First-principles data

According to PBEsol, a (001) slab of AgCuSn (I4/mmm, No. 139) (19.2 Å thick film) (remark: doubtful: it includes the strain energy of another functional's geometry) has a surface energy of 0.62 J/m².

According to LDA, the (010) surface of HfTiSi2 (Pmc21) (10.3 Å film) (remark: doubtful: it includes the strain energy of another functional's geometry) has a surface energy of 2.89 J/m².

At the EAM (force field) level, a (001) slab of Pd2Au (Cmcm, No. 63) (7.9 Å thick film) shows a surface energy of 1.41 J/m².

According to PBEsol, the (11-20) surface of ScAlO3 (R3c) (10.1 Å film) has a surface energy of 1.62 J/m².

At the PBEsol level, a (10-10) slab of 2H-aluminum monophosphide (16.7 Å thick film) shows a surface energy of 0.87 J/m².

At the PBE level, a (10-10) slab of MnNiTe2 (P-3m1, No. 164) (13.9 Å thick film) (remark: doubtful: it includes the strain energy of another functional's geometry) shows a surface energy of 0.30 J/m².

At the PBE+D3(BJ) level, a (0001) slab of trigonal tellurium (6.0 Å thick film) shows a surface energy of 0.38 J/m².

According to PBE, the (11-20) surface of AgCuZn3 (P3m1) (4.2 Å film) has a surface energy of 0.74 J/m².

According to PET-OMat-S (machine-learned potential), a (110) slab of YScN2 (P4/mmm, No. 123) (7.1 Å thick film) has a surface energy of 0.97 J/m².

According to rev-vdW-DF2, a (010) slab of Ba2LaSbO6 (C2/m, No. 12) (12.1 Å thick film) (remark: doubtful: it includes the strain energy of another functional's geometry) has a surface energy of 1.43 J/m².

At the PET-OMAD-S (machine-learned potential) level, the (0001) surface of TaGeSi (P3212) (8.9 Å film) shows a surface energy of 1.98 J/m².

At the PET-MAD-S 1.6 (machine-learned potential) level, a (11-20) slab of WC-type niobium(III) nitride (P-6m2, No. 187) (7.3 Å thick film) shows a surface energy of 3.32 J/m².

According to LAK, the (10-10) surface of PbSnS2 (R-3m) (7.1 Å film) (remark: doubtful: it includes the strain energy of another functional's geometry) has a surface energy of 0.12 J/m².

According to PET-OMAD-S (machine-learned potential), the (001) surface of TiNbN2 (I41/amd) (8.7 Å film) has a surface energy of 1.09 J/m².

At the MEAM (force field) level, the (311) surface of Rh (Fm-3m) (9.1 Å film) shows a surface energy of 2.95 J/m².

According to rSCAN, a (0001) slab of hexagonal close-packed elemental lithium (7.6 Å thick film) has a surface energy of 0.50 J/m².

According to r2SCAN+D3(BJ), a (100) slab of SnPbGe2 (Pmn2_1, No. 31) (6.6 Å thick film) (remark: doubtful: it includes the strain energy of another functional's geometry) has a surface energy of 0.81 J/m².

According to r2SCAN, a (0001) slab of tin(IV) oxide (SnO2) (P3_121, No. 152) (6.4 Å thick film) has a surface energy of 1.00 J/m².

At the r2SCAN level, a (001) slab of Ca2InN (Cmcm, No. 63) (12.5 Å thick film) shows a surface energy of 0.68 J/m².

According to PET-OMat-S (machine-learned potential), a (010) slab of GaAlP2 (Pmc2_1, No. 26) (6.7 Å thick film) has a surface energy of 0.62 J/m².

According to PBEsol, a (100) slab of In2AlNSb2 (I-4m2, No. 119) (4.1 Å thick film) has a surface energy of 0.40 J/m².

At the PET-OMat-S (machine-learned potential) level, a (010) slab of Fe3CoPdNi (Amm2, No. 38) (7.1 Å thick film) shows a surface energy of 2.12 J/m².

At the r2SCAN level, a (001) slab of FeSi-type osmium monosilicide (P2_13, No. 198) (11.9 Å thick film) (remark: doubtful: it includes the strain energy of another functional's geometry) shows a surface energy of 2.95 J/m².

According to LDA, a (110) slab of L10-ordered MnGa (7.6 Å thick film) (remark: doubtful: it includes the strain energy of another functional's geometry) has a surface energy of 1.84 J/m².

At the LDA level, a (11-20) slab of Ge3C (P-6m2, No. 187) (9.0 Å thick film) (remark: doubtful: it includes the strain energy of another functional's geometry) shows a surface energy of 0.08 J/m².

At the PBEsol level, a (100) slab of GaAl (C2/m, No. 12) (9.5 Å thick film) shows a surface energy of 0.76 J/m².

According to PBEsol, a (010) slab of BeHgZnTe3 (Cm, No. 8) (4.3 Å thick film) has a surface energy of 0.25 J/m².

According to PET-OMat-S (machine-learned potential), the (10-10) surface of ScInN2 (R-3m) (3.8 Å film) has a surface energy of 1.50 J/m².

According to WC, a (10-10) slab of TiNbRu4Al2 (R-3m, No. 166) (6.2 Å thick film) (remark: doubtful: it includes the strain energy of another functional's geometry) has a surface energy of 3.11 J/m².

At the RPBE level, the (010) surface of LiSbSe2 (Cm) (11.4 Å film) (remark: doubtful: it includes the strain energy of another functional's geometry) shows a surface energy of 0.05 J/m².

In the lab, Cr (bcc, Im-3m) shows a mean surface energy of 2.2 J/m². According to PET-OMat-S (machine-learned potential), a (111) slab of elemental chromium (Cr) (Im-3m, No. 229) (9.9 Å thick film) has a surface energy of 3.57 J/m².

At the PBEsol level, a (11-20) slab of hexagonal cadmium monosulfide (10.3 Å thick film) shows a surface energy of 0.39 J/m².